First-principles data

* CaInSn [P63/mmc], at 1 GPa: r2SCAN atomic volume 26.3 Å^3/atom
* cristobalite-like GeSe2 [I-42d, No. 122]: r2SCAN single-crystal elastic constant C33 37.06 GPa, single-crystal elastic constant C44 22.17 GPa, Poisson's ratio νH in the Hill approximation 0.230, longitudinal sound velocity vl (polycrystalline) 2.856 km/s, vt (polycrystal) 1.691 km/s, θD from the mean sound velocity 183.3 K
* Pt3Ni3Zn2 [Pmmm]: mBEEF electronic DOS in a window of about ±0.2 eV centered on the Fermi energy 0.537 states/eV per atom, near-EF spin polarization -44.07 %, largest atomic spin magnetic moment 0.829 μ_B
* Ba2CuO3 [Immm], +2.4% uniaxial strain along [010]: PET-OMAD-S (machine-learned potential) atomic volume 16.9 Å^3/atom
* rutile O2Ta, -1.2% biaxial strain in the (110) plane: LDA electronic DOS in a window of about ±0.2 eV centered on the Fermi energy 0.369 states/eV per atom
* CdPbSe2 [P3m1, No. 156]: r2SCAN calculated Eg^dir 1.904 eV
* orthorhombic MoO3Sr: HSE06 atomic volume 12.3 Å^3/atom
* Mg4IrPtAl2 [P-6m2]: PET-OMAD-S (machine-learned potential) formation energy per atom -0.59 eV atom⁻¹
* Cs2RbSbF6 [Fm-3m]: r2SCAN median of the energy distribution of optical transitions 11.85 eV
* RuScZn5 [P4/mmm, No. 123]: PBEsol bulk modulus 96 GPa
* ordered IrAl0.5In0.5 [P-3m1, No. 164]: r2SCAN-L calculated Eg 0.00 eV
* CSe2 [P4_2/mnm, No. 136], at 1 GPa: DD-RSH-CAM calculated Eg^dir 3.586 eV